Computed values

BLYP run on CoPd in C2/m, no. 12, (001) surface, 8.7-Å-thick slab finished: electron work function = 4.37 eV
MACE-MPA-0+D3(BJ) (machine-learned potential) run on NbOBrI in C2, no. 5, two-dimensional structure, 1-layer finished: ΔHf = -1.61 eV/atom